Task: estimate the HSEsol result for a (100) slab of TaNb₆Mo₂ (space group C2/m) (d_slab = 9.7 Å) (remark: doubtful: it includes the strain energy of another functional's geometry).
Answer: surface energy 3.20 J/m2

Task: estimate the SevenNet-l3i5 (machine-learned potential) result for AlGa₃N₃P (space group Pm).
Answer: shear modulus (Hill average) 56.56 GPa, Young's modulus (Hill average) 146.5 GPa, highest zone-centre vibration of the computed cell 648.3 cm⁻¹, energy of mixing from Al4N3P and Ga4N3P in the Pm structure 17.26 meV/atom, Poisson's ratio (Hill average) 0.295 and Vickers hardness (empirical estimate) 8.540 GPa